First-principles data

substitutional Bi on the Ru site in amorphous Ru$_{70}$Ta$_{30}$, mean over sites; PBEsol on r2SCAN geometries (remark: the same calculation in r2SCAN missed its lab check; a learned potential made the glass; only 1 site gave a value; sites were chosen for an easy hop of the host's atom); ΔQ relative to Ru self-diffusion (ΔE$_{m}$ − E$_{b}$, vacancy mechanism, E$_{b}$ > 0 for attraction) -1.06 eV
substitutional Sb on the Ru site in amorphous Ru$_{72}$B$_{28}$, mean over sites; RPBE on r2SCAN geometries (remark: the same calculation in r2SCAN missed its lab check; a learned potential made the glass; some hops differ from the host atom's; only 1 site gave a value; sites were chosen for an easy hop of the host's atom); ΔQ relative to Ru self-diffusion (ΔE$_{m}$ − E$_{b}$, vacancy mechanism, E$_{b}$ > 0 for attraction) -1.31 eV
substitutional P on the Ru site in amorphous Ru$_{50}$Ta$_{50}$, mean over sites; DFT-r2SCAN (remark: this method missed its lab check; a learned potential made the glass; only 2 sites gave a value; sites were chosen for an easy hop of the host's atom); ΔQ relative to Ru self-diffusion (ΔE$_{m}$ − E$_{b}$, vacancy mechanism, E$_{b}$ > 0 for attraction) -0.14 eV
substitutional Bi on the Ru site in amorphous Ru$_{50}$Ti$_{50}$, mean over sites; RPBE on r2SCAN geometries (remark: the same calculation in r2SCAN missed its lab check; a learned potential made the glass; some hops end in hardly any well; only 2 sites gave a value; sites were chosen for an easy hop of the host's atom); ΔQ relative to Ru self-diffusion (ΔE$_{m}$ − E$_{b}$, vacancy mechanism, E$_{b}$ > 0 for attraction) -0.98 eV